α-AlF3(01-12) with one added AlF3 unit, reaction Al(CH3CN)* + 3 F* → AlF3(CH3CN)(g) at the added Al atom (originally bonded to 5 F), 1.92 nm² cell | HSE06-D3(BJ)//r²SCAN+rVV10 (remark: not checked against measurements; a state may be metastable) | ΔE_des of the etch product: 2.52 eV
fluorinated rutile SnO2(110), with 9.3 F per nm², reaction Sn(NMe3)* + 4 F* → Sn vacancy + SnF4(NMe3)(g) at a top Sn atom (originally bonded to 5 O and 1 F), 1.29 nm² cell | RPBE//r²SCAN+rVV10 (remark: not checked against measurements; a state may be metastable; sensitive to the slab's thickness) | ΔE_des of the etch product: 0.63 eV
GaF₃(01-12) (6-fold coordinated site), reaction Ga(Me2amd)3* → Ga vacancy + Ga(Me2amd)3(g) (Me2amd = N,N'-dimethylacetamidinate) at a top Ga atom (originally bonded to 6 F), 2.01 nm² cell | rev-vdW-DF2//r²SCAN+rVV10 (remark: not checked against measurements; a state may be metastable) | ΔE_des of the etch product: 3.72 eV
fluorinated anatase TiO₂(101) with an F coverage of 10.3 nm⁻², reaction Ti(NH3)* + 4 F* → Ti vacancy + TiF4(NH3)(g) at a top Ti atom (originally bonded to 4 O and 2 F), 1.16 nm² cell | ωB97M-V//r²SCAN+rVV10 (remark: not checked against measurements) | ΔE_des of the etch product: 3.42 eV
F-terminated bixbyite In₂O₃(111) (3.4 F nm⁻²), reaction In(en)* + 3 F* → In vacancy + InF3(en)(g) (en = ethylenediamine) at a top In atom (originally bonded to 3 O and 3 F), 1.78 nm² cell | HSE06-D3(BJ)//r²SCAN+rVV10 (remark: not checked against measurements) | ΔE_des of the etch product: 5.64 eV
HfF₄ (100) surface, reaction Hf(dmae)* + 3 F* → Hf vacancy + HfF3(dmae)(g) (dmae = 2-dimethylaminoethoxide) at a top Hf atom (originally bonded to 6 F), 1.52 nm² cell | HSE06-D3(BJ)//r²SCAN+rVV10 (remark: not checked against measurements) | ΔE_des of the etch product: 4.07 eV
fluorinated monoclinic HfO2(-111), with 18.3 F per nm², reaction Hf(CH3CN)* + 4 F* → Hf vacancy + HfF4(CH3CN)(g) at a top Hf atom (originally bonded to 6 F; already out on the surface, 6.3 Å from its lattice site), in a rebuilt form of the surface, 1.31 nm² cell | ωB97M-V//r²SCAN+rVV10 (remark: not checked against measurements; the surface has many rebuilt forms, and lower ones may exist; the surface is metastable, as it has a lower form) | ΔE_des of the etch product: 3.08 eV
LaCl3(10-10), reaction La(CH3COO)3* → La vacancy + La(CH3COO)3(g) at a top La atom (originally bonded to 8 Cl), 1.96 nm² cell | ωB97M-V//r²SCAN+rVV10 (remark: not checked against measurements) | ΔE_des of the etch product: 5.69 eV
CdF₂ (111) surface, reaction Cd(HCOO)2* → Cd vacancy + Cd(HCOO)2(g) at a top Cd atom (originally bonded to 7 F), 1.50 nm² cell | HSE06-D3(BJ)//r²SCAN+rVV10 (remark: not checked against measurements; a state may be metastable) | ΔE_des of the etch product: 4.02 eV
InF₃ (01-12) surface, reaction In(dmae)* + 2 F* → In vacancy + InF2(dmae)(g) (dmae = 2-dimethylaminoethoxide) at a top In atom (originally bonded to 6 F), 1.17 nm² cell | rev-vdW-DF2//r²SCAN+rVV10 (remark: not checked against measurements) | ΔE_des of the etch product: 4.28 eV
fluorinated β-Ga₂O₃(010) with 11.6 F/nm², reaction Ga(CF3COO)* + 2 F* → Ga vacancy + GaF2(CF3COO)(g) at a top Ga atom (originally bonded to 3 F and 2 O), 1.37 nm² cell | RPBE//r²SCAN+rVV10 (remark: not checked against measurements; the surface is metastable, as it has a lower form) | ΔE_des of the etch product: 2.41 eV
fluorinated α-Al₂O₃(0001) with 15.3×10¹⁴ F/cm², reaction Al(acnac)3* → Al vacancy + Al(acnac)3(g) (acnac = 4-iminopent-2-en-2-olate) at a top Al atom (originally bonded to 3 O and 3 F), 1.37 nm² cell | RPBE//r²SCAN+rVV10 (remark: not checked against measurements; a state may be metastable) | ΔE_des of the etch product: -0.39 eV
MgF₂ (110) surface, reaction Mg(dmae)2* → Mg vacancy + Mg(dmae)2(g) (dmae = 2-dimethylaminoethoxide) at a top Mg atom (originally bonded to 5 F), 1.58 nm² cell | ωB97M-V//r²SCAN+rVV10 (remark: not checked against measurements; a state may be metastable) | ΔE_des of the etch product: 6.37 eV
amorphous-phase HfOF₂, reaction Hf(NH3)2* + 4 F* → Hf vacancy + HfF4(NH3)2(g) at a top Hf atom (originally bonded to 6 F), 1.39 nm² cell | ωB97M-V//r²SCAN+rVV10 (remark: not checked against measurements; a state may be metastable; one site of one small amorphous model) | ΔE_des of the etch product: 3.90 eV
β-ZrF₄(100) with one added ZrF₄ unit, reaction Zr(OH)2* + 2 F* → ZrF2(OH)2(g) at the added Zr atom (originally bonded to 6 F), 1.54 nm² cell | r²SCAN+rVV10 (remark: not checked against measurements) | ΔE_des of the etch product: 2.71 eV
SnF4(001), reaction Sn(C2H5)4* → Sn vacancy + Sn(C2H5)4(g) at a top Sn atom (originally bonded to 6 F), 1.65 nm² cell | rev-vdW-DF2//r²SCAN+rVV10 (remark: not checked against measurements; a ligand is more a radical than an anion; a state is an ion pair, not a neutral adsorbed molecule; a state may be metastable; its electronic state is in doubt) | ΔE_des of the etch product: 1.14 eV